Simulation summary

formula; symmetry; method; mean distance from the Nb site to its 6 nearest neighbours [Å]
NbFeLaBaO6; Cm; r2SCAN; 2.002
Mo3NbS7Se; Cm; r²SCAN+D3(BJ); 2.444
Nb2P3; C2/m; r2SCAN; 2.536
B-Nb2O5; C2/c; r2SCAN; 2.012
Pt2NbSnSe8; P2/m; r²SCAN+rVV10; 2.615
Hf2NbTe6; C2/m; rev-vdW-DF2; 2.832